DFT results

## monoclinic HfO₂ (P2₁/c, monoclinic), Si–N defect pair (Si_{Hf}–Nᵢ), charge -1, at a 4-fold site of O, C1 symmetry, atom: the defect's N, with 1 O, 1 Si and 2 Hf as neighbours
r2SCAN meta-GGA results
Einstein wavenumber ν̃_E in the stiffest direction with the remaining atoms held fixed: 763 cm⁻¹
Einstein wavenumber along the intermediate principal axis (all other atoms fixed): 716 cm⁻¹
Einstein wavenumber along the softest principal axis (all other atoms fixed): 361 cm⁻¹

## amorphous SiO₂ with 4.1×10¹⁴ OH/cm², reaction [C5H7O2]* + MoF6 → F* + [C5H7O2]MoF5* at a full inhibitor layer of acetylacetone (enol) (bound by Hacac → C5H7O2* + H*; 0.7 per nm²), surface cell area 1.45 nm²
optB88-vdW//r²SCAN+rVV10 results
remark: not checked against measurements; a product has no bond to the surface, and might desorb; one patch of a glass that a learned potential made; other bonds change too; the slab has a lower form
reaction energy with the products still adsorbed, referenced to the separated reactants: -0.98 eV

## gallium phosphide GaP (F4̄3m, cubic), 1/6[112̄](111) slip, glide set, 3% compressive strain normal to the slip plane, including the work done against the constant normal stress
r2SCAN meta-GGA results
remark: not checked against measurements
unstable stacking fault energy γ_usf with relaxation only normal to the slip plane: 1582 mJ/m²
normalized displacement at the GSFE curve maximum, with atoms relaxed only normal to the fault plane: 0.5
theoretical shear strength from the maximum slope of the γ-surface slip path, with relaxation only perpendicular to the slip plane: 23.31 GPa
generalized stacking fault energy (GSFE) at the end of the slip path, relaxed only normal to the fault plane: 69.8 mJ/m²

## elementary step HCOOH* → HCOO* + H* on Cl-covered Mo(110) with 5.3 preadsorbed Cl atoms per nm², supercell area of 1.12 nm²
harmonic transition-state theory on optB88-vdW//rev-vdW-DF2 results
remark: the same calculation in rev-vdW-DF2 missed its lab check on clean surfaces' barriers; the barrier may be too high, as the path starts above the reactants' lowest state; the layer rearranges into a higher form than its reference, and a lower one may exist; any barrier to entering the layer is left out
log10(reaction probability per collision from the gas) at 300 °C, site blocking by the layer ignored: 0.0

## titanium silicide TiSi₂ (Fddd, orthorhombic), Li solute, Δμ_i ≤ 0 and vacancy E_f ≥ 0 as the only bounds on the rich limits, no limits from other compounds
PBEsol on r²SCAN geometries results
remark: not checked against measurements
equilibrium E_a for interstitial diffusion from the ground-state site, Ti-rich: 2.14 eV
equilibrium E_a for interstitial diffusion from the ground-state site, Si-rich: 2.21 eV

## bare AlN(10-10), In atom (bonded to 3 C, and to 2 N and Al of the surface) of intact adsorbed InMe3, coverage 1.08 per nm²
PBEsol ΔSCF on r²SCAN+rVV10 geometries results
remark: its lab check passed, but had no case like this; partly dissociated, with a bond stretched by over 18%; its calibration, in a metal, may not carry over; at best metastable, as a reacted form is lower
In 3d5/2 core ionization energy (relative to the vacuum level of the surface with no adsorbate, calibrated using one experimental peak): 449.91 eV

## wurtzite Al₀.₇₅Sc₀.₂₅N:Hf with 6.25% cation-site substitution and 2.08% of cation sites vacant for charge compensation, (0001) film, in-plane biaxial strain -2%, a single quasi-random Al₃₂Sc₁₂Hf₃N₄₈ configuration
DFT-LDA results
remark: not checked against measurements
longitudinal wave velocity along the c axis at constant electric displacement: 8.25 km s⁻¹

## H-terminated 4H-SiC(0001) (except at the reaction site), reaction CH3* + H* → CH4(g) (recombinative desorption) at two neighbouring top atoms (Si-CH3 and Si-H), cell area 0.98 nm²
r²SCAN+rVV10 results
remark: its k-points omit Γ, so the gap may be too wide
top of the slab's occupied states referenced to vacuum before the step: -5.99 eV
lowest unoccupied energy level of the starting slab with respect to vacuum: -2.84 eV
E_HOMO (slab, vs. vacuum, after reaction, any gas product removed): -5.28 eV

## amorphous indium gallium zinc oxide with an atomic ratio of In:Ga:Zn = 3:1:1, Zn atom (bonded to 5 O; 3.04 Å from the defect) at an O vacancy (charge +2; the missing O was bonded to 2 In and 2 Zn; nearest metals In at 2.2 Å, In at 2.3 Å, Zn at 2.4 Å, Zn at 2.8 Å and Zn at 3.0 Å)
HSE06 on r²SCAN geometries results
remark: such values missed their lab check; a learned potential made the glass
C_Q (e²qQ/h) of ⁶⁷Zn: -24.4 MHz

## Pca21-phase ZrO₂ doped with 3.12% Al and 3.12% Y (cation-site basis) and containing 1.56% compensating O vacancies (O-site basis), stress-free, Zr₃₀AlYO₆₃ SQS supercell, one configuration
r2SCAN meta-GGA results
average low-frequency dielectric constant at constant strain: 26.1
long-axis (a) static dielectric constant, strain-clamped: 21.0
static dielectric constant along b at fixed strain: 27.8
static relative permittivity ε_r along the polar c-axis at constant strain: 29.6

## tricarbonyl(1,3-cyclohexadiene)ruthenium adsorbed on bare Ru(0001), coverage 0.99 per nm², reacted: split into RuC8H8O2 (on Ru) and CO (on Ru), 1 Ru-C bond opened
rev-vdW-DF2 results
remark: the same calculation in r2SCAN+rVV10 missed its lab check; other products may be lower
energy of reactive adsorption from the gas phase, negative for exothermic adsorption: -4.30 eV

## reaction Al(CH3CH(CH2)CH3)(iPr-amd)* → Al(iPr-amd)* + CH3CH(CH2)CH3* on Al/Co-terminated CoAl(110), iPr-amd: N,N'-diisopropylacetamidinate
r²SCAN+rVV10//rev-vdW-DF2 results
remark: the same calculation in rev-vdW-DF2 missed its lab check; the slab's lower magnetic state isn't used; the top lies below the separated reactants or products
intrinsic activation energy of the surface step, from the adsorbed reactant: -0.03 eV